DFT results

r²SCAN+rVV10 run on Pb2TiO4 (space group No. 129) finished: density = 7.40 g/cm³, energy above competing phases = 243 meV/atom, cohesive energy = 5.20 eV/atom, states at Fermi level = 0.30 per eV per atom
r²SCAN+rVV10 run on RuIrO5 (space group No. 2) finished: density = 8.47 g/cm³, energy above competing phases = 46 meV/atom, cohesive energy = 5.00 eV/atom, states at Fermi level = 0.32 per eV per atom
r²SCAN run on NiMo2N3 (space group No. 194) finished: density = 8.37 g/cm³, cohesive energy = 5.38 eV/atom, states at Fermi level = 0.257 per eV per atom
r²SCAN run on AlF3 (space group P41212) finished: density = 2.81 g/cm³, energy above competing phases = 230 meV/atom, cohesive energy = 5.20 eV/atom; vs lab value: AlF3 (R-3c): density = 3.197 g/cm³ (293 K), cohesive energy = 2067.5 kJ/mol (298.15 K, enthalpy of atomisation at 298 K)
r²SCAN+rVV10 run on CdAl2SnAs4 (space group No. 82) finished: density = 4.84 g/cm³, energy above competing phases = 13 meV/atom, cohesive energy = 3.45 eV/atom
r²SCAN run on trimanganese silicide (space group No. 107) finished: density = 6.36 g/cm³, cohesive energy = 3.81 eV/atom, states at Fermi level = 0.609 per eV per atom; vs lab value: Mn3Si (low temperature form, Fm-3m): density = 6.71 g/cm³ (pycnometry)
r²SCAN+U+rVV10 run on CaCu3MnTc3O12 (space group R-3) finished: density = 6.29 g/cm³, energy above competing phases = 8 meV/atom, states at Fermi level = 0.09 per eV per atom
r²SCAN run on Fe6Al5Ge (space group No. 10) finished: density = 5.85 g/cm³, energy above competing phases = 68 meV/atom, cohesive energy = 4.30 eV/atom, states at Fermi level = 0.41 per eV per atom
r²SCAN run on Mn2ZnC (space group No. 194) finished: density = 6.80 g/cm³, energy above competing phases = 20 meV/atom, cohesive energy = 3.97 eV/atom, states at Fermi level = 0.35 per eV per atom
r²SCAN run on Cu9Ge (space group No. 2) finished: density = 9.07 g/cm³, energy above competing phases = 6 meV/atom, states at Fermi level = 0.29 per eV per atom
r²SCAN run on AlGe3N5 (space group No. 33) finished: density = 4.78 g/cm³, cohesive energy = 4.73 eV/atom
r²SCAN+rVV10 run on Co5SiP2 (space group No. 38) finished: density = 6.80 g/cm³, energy above competing phases = 184 meV/atom, cohesive energy = 4.90 eV/atom, states at Fermi level = 0.17 per eV per atom
r²SCAN run on Zr3CoZn (space group No. 99), spin polarization neglected finished: density = 7.20 g/cm³, cohesive energy = 4.83 eV/atom, states at Fermi level = 0.686 per eV per atom
r²SCAN run on AuGaSiO5 (space group No. 39) finished: density = 5.15 g/cm³, energy above competing phases = 82 meV/atom, cohesive energy = 4.89 eV/atom
r²SCAN run on gallium suboxide (space group No. 14) finished: density = 5.39 g/cm³, energy above competing phases = 70 meV/atom, cohesive energy = 3.95 eV/atom, states at Fermi level = 0.11 per eV per atom; vs lab value: Ga2O (phase not stated): density = 4.77 g/cm³
r²SCAN+U run on ZnCoMn2O4 (space group I-42m) finished: density = 4.94 g/cm³, energy above competing phases = 29 meV/atom
r²SCAN+rVV10 run on HgGeTe (space group No. 156) finished: density = 8.19 g/cm³, energy above competing phases = 133 meV/atom, cohesive energy = 2.40 eV/atom, states at Fermi level = 0.21 per eV per atom
r²SCAN+rVV10 run on RbLiHfTeO6 (space group No. 146) finished: density = 6.49 g/cm³, energy above competing phases = 103 meV/atom, cohesive energy = 5.11 eV/atom
r²SCAN+rVV10 run on ZnRh2SnO6 (space group No. 29) finished: density = 7.61 g/cm³, energy above competing phases = 44 meV/atom, cohesive energy = 4.76 eV/atom
r²SCAN run on LaSc3InN5 (space group No. 1) finished: density = 5.65 g/cm³, energy above competing phases = 96 meV/atom, cohesive energy = 5.77 eV/atom
r²SCAN run on Cu3MoO3 (space group P21/m) finished: density = 6.32 g/cm³, energy above competing phases = 43 meV/atom, cohesive energy = 4.84 eV/atom, states at Fermi level = 0.19 per eV per atom
r²SCAN run on Mn2Pd (space group No. 227) finished: density = 8.12 g/cm³, energy above competing phases = 338 meV/atom, cohesive energy = 3.55 eV/atom, states at Fermi level = 0.65 per eV per atom
r²SCAN run on magnesium niobate (space group No. 19), spin polarization neglected finished: density = 5.08 g/cm³, cohesive energy = 6.47 eV/atom; vs lab value: MgNb2O6 (columbite, Pbcn): density = 5.04 g/cm³
r²SCAN run on Sc3N (space group No. 12) finished: density = 3.33 g/cm³, energy above competing phases = 100 meV/atom, cohesive energy = 5.22 eV/atom, states at Fermi level = 0.49 per eV per atom
r²SCAN+U+rVV10 run on manganese(III) fluoride (space group No. 88) finished: density = 2.68 g/cm³, energy above competing phases = 43 meV/atom; vs lab value: MnF3 (triclinic, distorted rhombohedral, P-1): density = 3.66 g/cm³ (powder, X-ray diffraction)
r²SCAN run on Ca2In (space group No. 166), spin polarization neglected finished: density = 3.24 g/cm³, cohesive energy = 2.59 eV/atom, states at Fermi level = 0.748 per eV per atom
r²SCAN run on lithium perrhenate (space group No. 186) finished: density = 2.84 g/cm³, energy above competing phases = 20 meV/atom, cohesive energy = 5.39 eV/atom; vs lab value: LiReO4 (phase not stated): density = 4.61 g/cm³
r²SCAN run on Hf3Si5 (space group No. 141) finished: density = 8.57 g/cm³, energy above competing phases = 8 meV/atom, cohesive energy = 5.94 eV/atom, states at Fermi level = 0.25 per eV per atom
r²SCAN run on ZrSi3 (space group No. 139) finished: density = 4.63 g/cm³, energy above competing phases = 255 meV/atom, cohesive energy = 5.16 eV/atom, states at Fermi level = 0.43 per eV per atom
r²SCAN run on Sr2AgF7 (space group No. 5) finished: density = 4.12 g/cm³, energy above competing phases = 28 meV/atom, cohesive energy = 4.27 eV/atom
r²SCAN run on calcium metaplumbate (space group No. 62) finished: density = 7.16 g/cm³, energy above competing phases = 18 meV/atom, cohesive energy = 4.61 eV/atom
r²SCAN+rVV10 run on beta-boron oxide finished: density = 3.13 g/cm³, energy above competing phases = -1301 meV/atom, cohesive energy = 6.81 eV/atom; vs lab value: density = 3.11 g/cm³ (B2O3-II); B2O3 (phase not stated): cohesive energy = 3145.7 kJ/mol (298 K, standard enthalpy of atomisation)